An interstitial Ni atom (Ni<sub>i</sub>) in HgO<sub>3</sub>Zn<sub>2</sub> in Fdd2, no. 43 was studied in r²SCAN (remark: with the framework broken), where its interstitial nickel binding energy equals -0.82 eV.
Within r²SCAN, an AgCdGaSe<sub>3</sub>(100) slab in Cm, no. 8 (remark: may be polar) is found to have a surface energy σ of 0.4 J m-2.
Within the study of adsorption in HSE06+D4 (starting from r2SCAN's structures), the (112) surface of GaAlP2 in P-4m2 is found to have an E<sub>ads</sub> of CO (HSE06+D4) of -0.70 eV.
Within r2SCAN+rVV10, ScTi2Sn in Cmcm is found to have a crystal elongation from the Wulff construction of 1, a degree of flatness of the equilibrium particle shape of 1.66, a percentage of total facet area from the dominant form in the equilibrium morphology of 40 %, a ⟨γ⟩_Wulff of 1.518 J m-2, an energy of formation of a 5 nm nanocrystal of -0.198 eV per atom and an equilibrium morphology sphericity of 0.88.
Within r²SCAN, Al<sub>15</sub>AsGa<sub>32</sub>O<sub>72</sub> in P3, no. 143 is found to have a net spin moment of 0.0 μB/atom.
Within r²SCAN, a neutral N vacancy defect (v<sub>N</sub>) in HfN<sub>5</sub>Sc<sub>4</sub> in Immm, no. 71 (N-rich regime) is found to have an E<sub>f</sub> of 4.4 eV.
Interstitial I in Mg2HgTe3 in Cc was studied in r2SCAN+rVV10, against HSE06's band edges, where its donor level below the CBM equals 0.58 eV and its depth of the deepest CTL from the closest band edge equals 0.58 eV.
AuSb<sub>31</sub>Sc<sub>32</sub> in Im-3m, no. 229 was studied in r²SCAN, where its cell volume per atom equals 24 Å³/atom.
a Cd<sub>2</sub>Cu<sub>2</sub>In(01-11) slab in P-3m1, no. 164 was studied in r²SCAN, where its DFT-r2SCAN OH adsorption energy equals -0.05 eV, its E<sub>ads</sub>(Cl) from r2SCAN equals -1.11 eV and its r2SCAN adsorption energy of Cl relative to that of OH equals -1.06 eV.
Within r²SCAN, BaO<sub>2</sub>Zn in Cmcm, no. 63 is found to have a net spin moment of 0.0 μB/atom.
Within r²SCAN, Hf3Sb in I-4 is found to have a cell volume per atom of 22 Å³/atom.
Hf2(CN2)N2 in P-3m1 was studied in r2SCAN+rVV10, where its net spin moment equals 0.0 μB/atom.
As<sub>5</sub>Se<sub>8</sub> in F-43m, no. 216 was studied in r2SCAN+rVV10, where its cell volume per atom equals 26 Å³/atom.
In<sub>5</sub>La in Immm, no. 71 was studied in r²SCAN, where its bulk modulus B<sub>0</sub> equals 51 GPa.
Within r²SCAN, Ge<sub>3</sub>Ir<sub>2</sub>Sc<sub>3</sub> in Cmcm, no. 63 is found to have a cell volume per atom of 18 Å³/atom.
The (01-1) surface of Fe19Si12O48 in P-1 was studied in r²SCAN (remark: perhaps lowered by a distortion), where its surface energy σ equals 0.9 J m-2.